| Compound | System | Method | Remark | Log10 of the uptake rate on Ru(0001) over that on chlorinated cristobalite (150 °C) | Log10 of the uptake rate on Ru(0001) over that on chlorinated cristobalite (250 °C) | Log10 of the uptake rate on Ru(0001) over that on chlorinated cristobalite (350 °C) |
|---|---|---|---|---|---|---|
| bare Ru(0001) versus α-cristobalite SiO2(101) with 4.9 Cl per nm² | initial uptake of tricarbonyl(trimethylenemethane)ruthenium after the inhibitor (dimethylamino)trimethylsilane (100 Pa; a full layer wherever it stays), precursor at 10 Pa | transition-state theory on rev-vdW-DF2//r2SCAN+rVV10 (no better than guessing on published processes) | this method missed its lab check on sticking probabilities; first steps on ideal surfaces, not a film's selectivity; this approach missed its lab check on selectivity; uptake on Ru(0001) is rough | 2.4 | 1.5 | 0.8 |